Simulation summary

With PBE0-D3(BJ)//ωB97X-D3(BJ), we obtain for gaseous Mo(EtCp)H2 (name: (ethylcyclopentadienyl)dihydridomolybdenum) (remark: not checked against measurements) a vertical IP of 7.56 eV, an adiabatic ionization energy (rearranged cation) of 6.38 eV and an EA (vertical) of 0.70 eV.

Calculations on gaseous IrHF2 (name: difluorohydridoiridium) with B2GP-PLYP-D3(BJ)//ωB97X-D3(BJ) (remark: not checked against measurements) yield a vertical IP of 10.47 eV, an AIE of 10.41 eV, an EA (vertical) of 2.10 eV, an adiabatic EA of 2.44 eV and an anion VDE of 2.80 eV.

With CCSD(T)//ωB97X-D3(BJ), we obtain for gaseous SnO(OH) (name: hydroxooxotin) (remark: not checked against measurements) a vertical IP of 10.28 eV, an adiabatic ionization energy (rearranged cation) of 8.78 eV, an EA (vertical) of 2.69 eV, an adiabatic EA of 2.96 eV and an anion VDE of 3.17 eV.

With PBE0-D3(BJ)//ωB97X-D3(BJ), we obtain for gaseous BCl(OiPr) (name: chloro(isopropoxo)boron) (remark: not checked against measurements) a vertical IP of 8.20 eV, an AIE of 6.36 eV, an EA (vertical) of 0.26 eV, an EA (adiabatic, anion made up of loosely associated fragments) of 0.88 eV and a VDE of the anionic complex of weakly interacting fragments of 4.19 eV.

Calculations on gaseous Ge(OH)(dmap) (name: (1-dimethylamino-2-propoxo)(hydroxo)germanium) with PBE0-D3(BJ)//ωB97X-D3(BJ) (remark: not checked against measurements) yield a vertical IP of 8.07 eV and an AIE of 7.44 eV.

Calculations on gaseous CuCl(NH3) (name: amminechlorocopper) with B2GP-PLYP-D3(BJ)//ωB97X-D3(BJ) (remark: not checked against measurements; the double hybrid and the other functionals disagree; an electronic state is unsure) yield a vertical IP of 9.70 eV and an AIE of 9.74 eV.

Calculations on gaseous GaMe2(OiPr) (name: isopropoxodimethylgallium) with ωB97M-V//ωB97X-D3(BJ) (remark: not checked against measurements) yield a vertical IP of 9.46 eV, an AIE of 8.60 eV, an adiabatic EA of 0.01 eV and an anion VDE of 0.96 eV.

Calculations on gaseous Zn(SiMe3)2 (name: bis(trimethylsilyl)zinc) with r2SCAN-D4//ωB97X-D3(BJ) (remark: not checked against measurements) yield a vertical IP of 7.15 eV, an AIE of 6.64 eV, an adiabatic EA of 0.22 eV and an anion VDE of 0.80 eV.

With B2GP-PLYP-D3(BJ)//ωB97X-D3(BJ), we obtain for gaseous YCl3 (name: yttrium trichloride) (remark: not checked against measurements) a vertical IP of 11.35 eV, an AIE of 10.60 eV, an EA (vertical) of 1.40 eV, an adiabatic EA of 1.52 eV and an anion VDE of 1.68 eV.

Calculations on gaseous TaCl4(NC4H8) (name: tetrachloro(pyrrolidino)tantalum) with r2SCAN-D4//ωB97X-D3(BJ) (remark: not checked against measurements) yield a vertical IP of 9.08 eV, an AIE of 8.11 eV, an adiabatic EA of 1.74 eV and an anion VDE of 2.06 eV.

Calculations on gaseous AsH(NH2) (name: amidohydridoarsenic) with PBE0-D3(BJ)//ωB97X-D3(BJ) (remark: not checked against measurements) yield a vertical IP of 7.68 eV, an AIE of 7.46 eV, an EA (vertical) of 0.20 eV, an adiabatic EA of 0.70 eV and an anion VDE of 1.00 eV.

Calculations on gaseous Hf(vinyl)Cl3 (name: trichloro(vinyl)hafnium) with B2GP-PLYP-D3(BJ)//ωB97X-D3(BJ) (remark: not checked against measurements) yield a vertical IP of 10.54 eV, an AIE of 9.44 eV, an EA (vertical) of 0.48 eV, an adiabatic EA of 0.82 eV and an anion VDE of 1.67 eV.

Calculations on gaseous ZrFCl3 (name: trichlorofluorozirconium) with r2SCAN-D4//ωB97X-D3(BJ) yield a vertical IP of 11.34 eV.

Calculations on gaseous IrF2Cl (name: chlorodifluoroiridium) with CCSD(T)//ωB97X-D3(BJ) (remark: not checked against measurements) yield a vertical IP of 10.52 eV and an EA (vertical) of 2.81 eV.

Calculations on gaseous Al(NCO)3 (name: tris(isocyanato)aluminium) with B2GP-PLYP-D3(BJ)//ωB97X-D3(BJ) (remark: not checked against measurements) yield a vertical IP of 10.91 eV, an AIE of 10.85 eV, an EA (vertical) of 0.11 eV, an adiabatic EA of 1.48 eV and an anion VDE of 2.86 eV.

Calculations on gaseous ZnEt (name: ethylzinc) with PBE0-D3(BJ)//ωB97X-D3(BJ) (remark: not checked against measurements) yield a vertical IP of 7.08 eV, an AIE of 6.99 eV, an EA (vertical) of 0.62 eV, an adiabatic EA of 0.70 eV and an anion VDE of 0.73 eV.

Calculations on gaseous GeCl2(PMe3) (name: dichloro(trimethylphosphine)germanium) with PBE0-D3(BJ)//ωB97X-D3(BJ) (remark: not checked against measurements) yield a vertical IP of 8.21 eV, an AIE of 7.63 eV, an adiabatic EA of 0.59 eV and an anion VDE of 2.19 eV.

With ωB97M-V//ωB97X-D3(BJ), we obtain for gaseous MoHF2 (name: difluorohydridomolybdenum) (remark: not checked against measurements) a vertical IP of 9.39 eV, an AIE of 9.03 eV, an EA (vertical) of 0.84 eV, an adiabatic EA of 1.33 eV and an anion VDE of 2.05 eV.

With PBE0-D3(BJ)//ωB97X-D3(BJ), we obtain for gaseous WCl2Br2 (name: dibromodichlorotungsten) (remark: not checked against measurements) a vertical IP of 8.14 eV, an AIE of 7.92 eV, an EA (vertical) of 1.67 eV, an adiabatic EA of 2.20 eV and an anion VDE of 2.78 eV.

Calculations on gaseous IF7 (name: iodine heptafluoride) with r2SCAN-D4//ωB97X-D3(BJ) (remark: not checked against measurements) yield a vertical IP of 12.92 eV, a first adiabatic ionization energy (cation fragmented but still loosely held together) of 11.95 eV, an EA (vertical) of 3.49 eV, an adiabatic EA of 4.98 eV and an anion VDE of 5.46 eV.

With PBE0-D3(BJ)//ωB97X-D3(BJ), we obtain for gaseous CuFCl (name: chlorofluorocopper) a vertical IP of 11.65 eV.

With ωB97M-V//ωB97X-D3(BJ), we obtain for gaseous PH(OMe) (name: hydrido(methoxo)phosphorus) (remark: not checked against measurements) a vertical IP of 8.04 eV, an AIE of 7.77 eV, an EA (vertical) of 0.51 eV, an adiabatic EA of 0.83 eV and an anion VDE of 1.08 eV.

Calculations on gaseous 4-FC6H4NH2 (name: 4-fluoroaniline) with PBE0-D3(BJ)//ωB97X-D3(BJ) yield a vertical IP of 7.89 eV and an AIE of 7.50 eV.

Calculations on gaseous SiH3(NiPr2) (name: (diisopropylamino)silane (DIPAS)) with r2SCAN-D4//ωB97X-D3(BJ) (remark: not checked against measurements) yield a vertical IP of 7.75 eV and an AIE of 7.40 eV.